| Formula | Case | Theory | Remark | Passivation reaction energy (negative if exothermic) exchanging atoms with O2 molecules and N2 molecules (Fermi level at mid-gap of GaN) [eV] |
|---|---|---|---|---|
| substitutional O replacing the dangling-bond N of the Ga3 back-bonded site near a Si3N4–polar GaN interface | 1.0 Å inside GaN from interface 2, Si3N4/GaN on the (000-1) N face | r2SCAN | one site in one model; not checked against measurements | -3.96 |